[the study of a defect (r²SCAN, against HSE06's band edges)] ordered ZnSe0.875S0.125 (space group No. 216), Bi_S: defect's formation energy in mid-gap, under the growth that favours it = 1.51 eV, defect's formation energy in mid-gap on its cheapest site, under the growth that favours it = 1.51 eV
[DFT-r2SCAN] HfNbB2 (space group No. 38): bulk modulus = 233 GPa
[HSEsol] Cd8Si8Sb15N (space group C2): energy of formation = 0.0 eV/atom
[DFT-HSE06] Sc2SiP (space group No. 63): theoretical band gap = 0.0 eV